Calculated properties

Calculations on Co migration by the interstitial mechanism in InGaZnO4 (P2/m) (with its cations ordered, path: the lowest for long-range travel along one line, charge +2) with DFT (r2SCAN) (remark: a rival form or path lies close; the supercell may bias an open shell's anisotropy; not checked against measurements) yield a migration energy E<sub>m</sub> at ΔV/V<sub>0</sub> = -1.5% (hydrostatic) of 0.251 eV, a migration energy E<sub>m</sub> at ΔV/V<sub>0</sub> = +1.5% (hydrostatic) of 0.285 eV, a migration energy at -2% biaxial strain in the (001) plane of 0.425 eV, a migration energy at +2% biaxial strain in the (001) plane of 0.130 eV, a migration energy at -1% strain under uniaxial stress along [100] of 0.320 eV and a migration energy at +1% strain under uniaxial stress along [100] of 0.222 eV.
With rev-vdW-DF2, we obtain for a layer of CH<sub>3</sub>O adsorbed on the molybdenum/silicon-terminated (110) face of tetragonal-phase MoSi<sub>2</sub> (1.25 nm² of surface per periodic cell) (remark: the surface itself rearranges; at best metastable in rev-vdW-DF2; may be far too high, as forms that rebuild the surface were set aside) a work function at an adsorbate density of 11.2 nm⁻² of 2.82 eV, a mean atoms-in-molecules (Bader) net charge per adsorbate at 11.2 per square nanometre of -0.77 e, a work function at an adsorbate density of 12.8 nm⁻² of 3.08 eV and a mean atoms-in-molecules (Bader) net charge per adsorbate at 12.8 per square nanometre of -0.75 e.
Calculations on the product complex of the gas-phase abstraction TiCpCl3 + SiH3 → TiCpCl2 + SiH3Cl (doublet) with r2SCAN-D4//ωB97X-D3(BJ) (remark: not checked against measurements) yield a ΔH(298 K) relative to separated reactants of -91.2 kJ mol⁻¹.
With PW6B95-D3(BJ)//ωB97X-D3(BJ), we obtain for the gas-phase ligand exchange via proton transfer Al(CH<sub>3</sub>)<sub>3</sub> + (CH<sub>3</sub>)<sub>3</sub>CNH<sub>2</sub> → Al((CH<sub>3</sub>)<sub>3</sub>CNH)(CH<sub>3</sub>)<sub>2</sub> + CH<sub>4</sub> (remark: the same calculation in ωB97M-V missed its lab check on activation energies) a ΔH‡(298 K) relative to separated reactants on the singlet surface of 12.5 kJ mol⁻¹.
Calculations on Hf<sub>0.5</sub>Zr<sub>0.5</sub>O<sub>2</sub> (polar orthorhombic, Pca2_1) co-doped with Y on 6.25% and Ce on 3.12% of cation sites, with charge-compensating vacancies on 1.56% of the O sublattice (zero stress, single Zr<sub>15</sub>Hf<sub>14</sub>Y<sub>2</sub>CeO<sub>63</sub> SQS, homogeneous polarization switching via Pbcm, O ions crossing the cation planes) with DFT (LDA) (remark: not checked against measurements) yield an activation barrier for ferroelectric switching of 146.2 meV per formula unit, an energy offset of the reversed-polarization state from the starting state, without dopant migration of 15.2 meV per formula unit and a c-axis spontaneous polarization, half the polarization change on switching of 68.1 μC/cm².
With PBE0-D3(BJ)/SMD//B3LYP-D4, we obtain for water-induced Ge–Si bond scission in aqueous GeH(SiH<sub>3</sub>)F-SiH<sub>3</sub> (a molecular model of SiGe) (+3 explicit H2O, pure H2O, associative) (remark: this method missed its lab check; ωB97M-V's barriers for Ge and SiGe are far above those from measured etch rates) an effective activation Gibbs energy at 25 °C (maximum rise above the lowest preceding minimum, reactants included) of 154.5 kJ mol⁻¹ and a base-10 logarithm of the per-bond Eyring rate (s⁻¹) in neat water at 25 °C of -14.3.
Calculations on the gas-phase dissociative electron attachment e⁻ + ZrCl2(NH2) → ZrCl2 + NH2⁻ with B2GP-PLYP-D3(BJ)//ωB97X-D3(BJ) (remark: not checked against measurements) yield a thermochemical threshold at 0 K of 3.91 eV.
With LAK ΔSCF on r2SCAN geometries, we obtain for an In atom (with a share of the trapped electrons; neighbours O at 2.13, 2.14 and 2.19 Å; nearest metal In at 3.00 Å; 2.39 Å from the defect) at interstitial H (charge -1; as a hydroxyl; nearest metals In at 2.4 Å, In at 2.5 Å, In at 2.6 Å, In at 2.7 Å and In at 2.9 Å) in amorphous oxide with a metal composition of In:Ga:Zn = 10:1:1 (remark: not checked against measurements; a learned potential made the glass; the structure isn't a minimum in HSE06; it may ionize in a larger cell; metals trap two of the electrons, and in HSE06 such forms are almost never as stable as charge +1; includes a lasting rearrangement of the glass; without the cell's charged background, about 0.2 eV higher per unit of positive charge) a ΔBE(In 3d) relative to the In mean in the defect-free film of -0.24 eV.
Calculations on an In atom (bonded to 6 O; 3.97 Å from the defect) at an O vacancy holding two H (charge +2; as one H on metal and a hydroxyl; the missing O was bonded to 2 In and 1 Zn; nearest metals In at 2.0 Å, In at 2.1 Å, Zn at 2.3 Å, In at 3.2 Å and Zn at 3.3 Å) in amorphous In-Ga-Zn oxide (In:Ga:Zn = 5:1:3) with LAK on r2SCAN geometries (remark: such values missed their lab check, which had only other elements; a learned potential made the glass) yield a ¹¹⁵In quadrupole coupling C_Q (eQV_zz/h) of 117 MHz.
Calculations on an O atom (bonded to 1 In, 1 Ga and 1 Zn; 3.25 Å from the defect) at interstitial H (charge -1; as H on metal; nearest metals Ga at 1.6 Å, Zn at 2.0 Å, Ga at 2.6 Å, Ga at 2.9 Å and Ga at 3.0 Å) in amorphous oxide with a metal composition of In:Ga:Zn = 1:3:2 with DFT (r2SCAN) (remark: such values missed their lab check; a learned potential made the glass; usually not the lowest form at this charge) yield an oxygen-17 quadrupolar coupling C_Q of 5.27 MHz and an asymmetry parameter η of the electric field gradient tensor of 0.34.
Calculations on an O vacancy with added N near the interface of amorphous Al2O3 on amorphous InGaZnO4 (2.0 Å into the amorphous Al2O3 from interface 2) with TASK (remark: one site in one model; the glass itself may hold the carrier; its depth differs with its charge; the same calculation in HSE06 missed its lab check) yield an E(+2/+1) − E<sub>V</sub>, with E<sub>V</sub> of amorphous InGaZnO<sub>4</sub> of 0.39 eV and an E(+1/0) − E<sub>V</sub>, with E<sub>V</sub> of amorphous InGaZnO<sub>4</sub> of 0.92 eV.
With r2SCAN-D4/SMD//B3LYP-D4, we obtain for the aqueous-phase reaction H<sub>2</sub>O + SiF<sub>3</sub>(N(SiH<sub>3</sub>)<sub>2</sub>) → SiF<sub>3</sub>(OH) + SiH<sub>3</sub>(NHSiH<sub>3</sub>) (in pure water, 1 M undissociated molecules, continuum solvation only) (remark: checked against only a few measurements) a ΔG of reaction (25 °C) of -42.2 kJ mol⁻¹.
Calculations on LaPd (Cmcm) with r2SCAN + SOC (remark: not checked against measurements) yield a product of bulk resistivity and electron mean free path for current along a, with constant mean free path of 13.0 ×10⁻¹⁶ Ω m², a resistivity–mean free path product for transport along b, constant-λ approximation of 17.0 ×10⁻¹⁶ Ω m², a product of bulk resistivity and electron mean free path for current along c, with constant mean free path of 9.37 ×10⁻¹⁶ Ω m² and a directionally averaged resistivity–mean free path product, constant-λ approximation of 12.4 ×10⁻¹⁶ Ω m².
Calculations on the reaction AlMe2* → AlMe* + Me* (further dissociation; following AlMe3 → AlMe2* + Me*; the grafted Al is bonded to four W of the surface) on clean (110) surface of W (cell cross-section 1.13 nm² parallel to the surface) with RPBE//r2SCAN+rVV10 (remark: not checked against measurements) yield an E<sub>a</sub> (relative to the path's starting point) of 0.02 eV and a reverse reaction barrier of 0.25 eV.
Calculations on Mg-substituted m-phase ZrO<sub>2</sub> (P21/c) with a Mg cation fraction of 3.12% and a compensating O-vacancy fraction of 1.56% (on a (111) polar-phase template at -1% epitaxial strain, in its own energetically favored orientation, one Zr<sub>31</sub>MgO<sub>63</sub> quasirandom configuration) with HSE06 on r2SCAN+rVV10 geometries (remark: not checked against measurements; the monoclinic phase is strongly distorted) yield a HOMO energy relative to the polar Pca2_1 film, anion-aligned of -0.13 eV and an anion-aligned conduction band edge, with the polar Pca21 film's conduction band edge as zero of 0.14 eV.
Calculations on an O atom (bonded to 1 In and 2 Ga; 3.88 Å from the defect) at an O vacancy (charge +2; the missing O was bonded to 3 In and 1 Ga; nearest metals Ga at 2.1 Å, In at 2.2 Å, In at 2.6 Å, In at 2.6 Å and Ga at 3.3 Å) in amorphous In-Ga oxide (In:Ga = 2:1) with DFT (r2SCAN) (remark: such values missed their lab check; a learned potential made the glass) yield an oxygen-17 quadrupolar coupling C_Q of 4.13 MHz and an asymmetry parameter η of the electric field gradient tensor of 0.62.
With rev-vdW-DF2, we obtain for the step in which adsorbed CH<sub>2</sub>CHC(C)O and adsorbed O react to give adsorbed CHCHC(C)O and adsorbed OH on Mo(321) a transition-state C–H bond length for the bond being broken of 1.39 Å, a length of the forming H-O bond in the transition state of 1.25 Å, a transition-state imaginary-mode wavenumber with immobile slab atoms, sign dropped of 1391 cm^-1, a net atomic Bader charges summed over the adsorbate in the transition state of -3.12 e and a ZPE(TS) − ZPE(reactant state) of -0.18 eV.
Calculations on rutile-type TiO<sub>2</sub> with 1 Hf substituted for Ti per 8 formula units (C2/m film in (110) orientation, strained +2% along both in-plane directions) with r2SCAN+rVV10 (remark: not checked against measurements; for one orientation of the dopants; its symmetry isn't settled) yield an elastic strain energy relative to the stress-free state of 32.2 meV per formula unit and an average in-plane stress (tensile positive) of 7.4 GPa.
With r2SCAN ΔSCF, we obtain for a Ga atom (with a share of the trapped electrons; neighbours O at 1.84, 1.94, 2.04 and 2.12 Å; nearest metal In at 2.76 Å; 1.73 Å from the defect) at an O vacancy (charge 0; the missing O was bonded to 3 In and 1 Ga; nearest metals Ga at 1.7 Å, In at 2.0 Å, In at 2.5 Å, In at 2.7 Å and In at 3.2 Å) in a-In-Ga-O (cation ratio In:Ga = 1:1) (remark: not checked against measurements; a learned potential made the glass; it may ionize in a larger cell) a ΔBE(Ga 2p) relative to the Ga mean in the defect-free film of -0.88 eV.
With DFT (r2SCAN), we obtain for an O vacancy (charge +1; the missing O was bonded to 1 In and 2 Ga; nearest metals Ga at 1.6 Å, Ga at 2.8 Å, In at 2.8 Å, In at 2.9 Å and Zn at 3.2 Å) in amorphous In-Ga-Zn oxide (In:Ga:Zn = 1:2:1) (remark: not checked against measurements; a learned potential made the glass; this form is never the stable one in HSE06) a square root of the second central moment of the full EPR spectrum due to In, Ga and H hyperfine interactions of 128.9 mT, an rms width of the whole ESR spectrum from In, Ga and H hyperfine coupling with the dominant nucleus omitted of 21.6 mT and a spin-density participation ratio normalised to a cell of about 170 atoms of 0.023.
Calculations on the reaction O-MoCl4* + H2O + H2O → O-MoCl3(OH)* + HCl + H2O (co-reactant's ligand exchange; following O-H* + MoCl5 → O-MoCl4* + HCl; the grafted Mo is bonded to one O of the surface) on hydroxylated α-cristobalite SiO<sub>2</sub>(101) with 4.9 single silanols per nm² (cell cross-section 1.63 nm² parallel to the surface) with HSE06-D3(BJ)//r2SCAN+rVV10 (remark: r2SCAN+rVV10 missed its lab check on barriers; the saddle may be that of another motion) yield a forward barrier from an intermediate state of 0.93 eV, a ΔE‡ measured from the infinitely separated reactants of -0.58 eV, a barrier for the back reaction out of an intermediate of 0.53 eV and a maximum uphill energy along the full pathway through desorption, from any state to any later one of 1.66 eV.
Calculations on HfO<sub>2</sub> (polar orthorhombic, Pca2_1) co-doped with La on 6.25% and Ce on 3.12% of cation sites, with charge-compensating vacancies on 1.56% of the O sublattice (zero stress, single Hf<sub>29</sub>La<sub>2</sub>CeO<sub>63</sub> SQS, single domain, axis 1 ∥ long axis, axis 3 ∥ P (fluorite reference)) with r2SCAN+rVV10 yield a clamped-ion term e33^(0) of 0.56 C/m², an ion-relaxation contribution to e33 of -2.06 C/m² and an elastic constant C33 without internal-strain relaxation of 433 GPa.
Calculations on the gas-phase reaction Mo(C2H4)(CO)5 → Mo(C2H4)(CO)4 + CO with ωB97M-V//PBE0-D3(BJ) (remark: this method missed its lab check) yield a ΔH<sub>diss</sub>(298 K) of the bond of 136.8 kJ mol⁻¹, a free energy change ΔG for the reaction at 298 K, 1 bar of 89 kJ mol⁻¹, a free energy change ΔG for the reaction at 500 K, 1 bar of 56 kJ mol⁻¹ and a free energy change ΔG for the reaction at 700 K, 1 bar of 23 kJ mol⁻¹.
With TASK, we obtain for a near-interfacial H_i defect in a heterostructure of HfO<sub>2</sub>/SiO<sub>2</sub> on Si<sub>0.75</sub>Ge<sub>0.25</sub>(001) epitaxially strained to Si (6.6 Å into Si<sub>0.75</sub>Ge<sub>0.25</sub> from its (001) underside (interface 4, with SiO<sub>2</sub>), Si coordination 2 at defect charge +1 and 1 at defect charge -1) (remark: one site in one model; a metastable level in HSE06; the same calculation in HSE06 missed its lab check) a +1/0 trap level above the Si<sub>0.75</sub>Ge<sub>0.25</sub> valence band edge of 0.48 eV and a 0/-1 trap level above the Si<sub>0.75</sub>Ge<sub>0.25</sub> valence band edge of 0.32 eV.
Calculations on an isolated pair of neutral N and Mn atoms (lowest electronic state found, classical scattering by the repulsive part of the potential, by centre-of-mass energy) with scalar-relativistic r2SCAN (remark: not checked against measurements) yield a momentum-transfer cross section at 100 eV of 1.85 Å², a momentum-transfer cross section at 300 eV of 1.12 Å², a momentum-transfer cross section at 1000 eV of 0.539 Å² and a momentum-transfer cross section at 3000 eV of 0.222 Å².
Calculations on gaseous Hf(NMe2)3 (name: tris(dimethylamido)hafnium) with r2SCAN-D4//ωB97X-D3(BJ) (remark: not checked against measurements) yield an ionisation energy (vertical) of 5.45 eV and an IP_ad of 5.25 eV.
Calculations on GaAs (space group F-43m) doped with 8.1×10²⁰ cm⁻³ S occupying 3.7% of the As sublattice (periodic dopants in the neutral charge state, lattice vectors of the r2SCAN-relaxed undoped host, spin-orbit effects omitted) with TASK on r2SCAN geometries (remark: not checked against measurements) yield a band velocity at the Fermi surface normalized to the undoped band's (corrected for the dopant array's band folding) of 0.90, a spectral weight retained by the unfolded band at E<sub>F</sub> of 89 %, a relative S weight in the band's Fermi-surface states of 5.6 % and a site-projected band weight at the Fermi surface (replaced atom, before doping) of 1.4 %.
Calculations on a substitutional Bi impurity at the As site in ZB InAs with r2SCAN+rVV10 yield a bismuth Bader net charge at a total defect charge of 0 of -0.50 e.
Calculations on the reaction C2H5S* → C2H4 + SH* at a full inhibitor layer of ethanethiol (bound by EtSH → C2H5S* + ½ H2; 6.1 per nm²) on bare Cu(111) (1.48 nm² cell) with transition-state theory on r2SCAN+rVV10 (remark: this method missed its lab check on layers' densities and losses; with estimated vibrations) yield a forward activation energy from the Arrhenius equation at 250 °C of 1.65 eV, a log10(A/s⁻¹) for the forward reaction at 250 °C of 13.3, a log10[k₊ (s⁻¹)] for the forward reaction at 250 °C of -2.5 and a log10 of the rate constant of the reverse reaction in s⁻¹ at 250 °C of 7.5.
Calculations on an O atom (bonded to 2 In and 2 Ga; 3.92 Å from the defect) at interstitial H (charge +1; as a hydroxyl; nearest metals In at 2.4 Å, Ga at 2.6 Å, In at 2.7 Å, In at 2.9 Å and Ga at 3.2 Å) in a-In-Ga-O (cation ratio In:Ga = 3:1) with DFT (r2SCAN) (remark: such values missed their lab check; a learned potential made the glass) yield an oxygen-17 quadrupolar coupling C_Q of 3.03 MHz and an asymmetry parameter η of the electric field gradient tensor of 0.79.
Calculations on an O monovacancy in α-SnO (q = 0) with DFT (r2SCAN) (remark: such values missed their lab check) yield an O 1s binding-energy shift from the defect-free crystal in the initial-state approximation (average of 4 atoms 2.7 Å from the defect center) of 0.10 eV and an O 1s binding-energy shift from the defect-free crystal in the initial-state approximation (average of 4 atoms 3.8 Å from the defect center) of -0.01 eV.
With hybrid DFT (HSE06), we obtain for a substitutional Ir impurity at the In site in zinc-blende InP (F-43m) (spin magnetic moments of 1 and 2 μB in charge states +1 and 0, respectively) (remark: the spin is unsure; such values missed their lab check) an emission bandwidth at 0 K for electron capture by a center of charge +1 of 0.13 eV and a free-to-bound emission linewidth at 0 K (hole capture in charge state 0) of 0.13 eV.